DFT results

the gas-phase dissociation Hf(NMe2)4⁻ → Hf(NMe2)3 + NMe2⁻ was studied in ωB97M-V//ωB97X-D3(BJ) (remark: not checked against measurements; the ion is at best metastable), where its fragmentation energy at 0 K equals 2.97 eV. Within ωB97M-V//ωB97X-D3(BJ), the gas-phase dissociation SiH(NMe2)2⁺ → Si(NMe2)2 + H⁺ (remark: not checked against measurements) is found to have a fragmentation energy at 0 K of 9.86 eV.